{"formula": "Rh(111) (clean surface)", "case": "surface Rh atom (bonded to 9 Rh, and to N of the adsorbate; 0.1 Å above the adsorbate-free surface's top heavy atom; one of 2 alike) beside intact adsorbed SiH(NMe2)3, coverage 1.01 per nm²", "xc": "RPBE ΔSCF on r2SCAN+rVV10 geometries", "remark": "its lab check passed, but had no case like this; partly dissociated, with a bond stretched by over 18%; at best metastable, as a reacted form is lower", "binding energy of the Rh 3d5/2 photoemission line (zero at the Fermi level, calibrated using one measured line) [eV]": 307.18, "ΔEB(Rh 3d5/2) relative to the substrate line [eV]": -0.04}